Q: What does DFT-HSE06 give for Ge2SnClF7 (space group Cm) (remark: doubtful: it includes the strain energy of another functional's geometry)?
A: The energy relative to the composition-weighted average of Ge₂SnF₈ and Ge₂SnCl₈ in their C2/m forms is 11.27 meV/atom.